- Ga2InTe4 (space group P-42m): r²SCAN+rVV10 mean Bader charge (In) 0.78 e, mean Bader charge (Ga) 0.58 e, mean Bader charge (Te) -0.48 e
- C23H16S (space group P-1): r²SCAN+rVV10 mean Bader charge (C) -0.04 e, mean Bader charge (H) 0.05 e, mean Bader charge (S) 0.19 e